DFT results

Q: What does PET-OMAD-S+D3(BJ) (machine-learned potential) give for Sb2SeTe2 [R3m]?
A: The ΔH_f is -0.2 eV per atom.

Q: What does RPBE give for the (110) facet of chalcopyrite copper aluminum diselenide (6.0 Å thick film)?
A: The VBM depth below vacuum is 5.3 eV.

Task: estimate the LDA result for an ultrathin sheet of BiSbTe₃ [#12] (1 layer thick).
Answer: VBM depth below vacuum 5.4 eV

Q: What does r²SCAN give for Sn2SiGe7C10 [C2]?
A: The ρ is 5.923 g/cm3, the ⟨d_NN⟩ is 1.983 Å, the cell length a is 4.637 Å, the lattice constant b is 23.32 Å, the lattice parameter c is 4.636 Å and the interaxial angle β in the conventional cell is 90.00 deg.

Task: estimate the r²SCAN result for Ag₃Co₃Sn₂ [#166].
Answer: density of states within about 0.4 eV of the Fermi energy 0.586 states/eV per atom, spin polarization P close to the Fermi level -47.52 % and highest spin moment of any atom 1.902 μB

In the lab, ZnSe (F-43m) shows an electron affinity of 4.09 eV (300 K).
Task: estimate the r2SCAN+D4 result for the (11-20) facet of wurtzite zinc selenide (6.1 Å thick film).
Answer: CBM depth below vacuum 3.4 eV

Q: What does PET-OMat-S (machine-learned potential) give for TiTaSiGe [#8]?
A: The V/N is 16 Å³/atom.

Task: estimate the optB86b-vdW result for the (10-10) surface of Mg2SnS3 [P-3m1] (9.8 Å film) (remark: doubtful: it includes the strain energy of another functional's geometry).
Answer: γ_surf 0.9 J/m²

Task: estimate the PBE+D3(BJ) result for a P-on-S substitution (site 2 of 3) in ordered HfS₁.₇₅Se₀.₂₅ [#156] (substitution level 1/21).
Answer: energy of substitution 2.7 eV

Q: What does PBE give for an O-on-N substitution in HfZrN [#31] (substitution level 1/8) (remark: doubtful: it includes the strain energy of another functional's geometry)?
A: The energy of substitution is -1.6 eV.

Task: estimate the PET-OMAD-S (machine-learned potential) result for a neutral Pb-site vacancy in Y₅Pb₃ [#193] (supercell size: 32 atoms, chemical potential limit: Pb-rich).
Answer: ΔE_f 2.9 eV

Task: estimate the PBEsol result for the (110) facet of θ-alumina (11.3 Å thick film).
Answer: VBM depth below vacuum 5.5 eV

Task: estimate the PBEsol result for a neutral Ge-site vacancy (6-fold site) in ordered Sn₀.₅Ge₂.₅N₄ [#216] (cell size N_atoms = 28) (remark: doubtful: the moment doesn't fit the electron count, so bands are partly filled on this k-mesh).
Answer: total magnetic moment per cell 1.895 μB and highest spin moment of any atom 0.326 μB

Q: What does EAM (force field) give for the (110) facet of Co₂PtAl [#47] (4.3 Å thick film)?
A: The γ_surf is 2.0 J/m².

Task: estimate the PBEsol result for the (010) facet of ordered Ga₀.₅Al₀.₅N [#26] (5.5 Å thick film) (remark: doubtful: it includes the strain energy of another functional's geometry).
Answer: γ_surf 1.8 J/m²

Q: What does PET-OMat-S (machine-learned potential) give for the (110) facet of LiSi₂N₃ [#36] (4.6 Å thick film)?
A: The γ_surf is 1.6 J/m².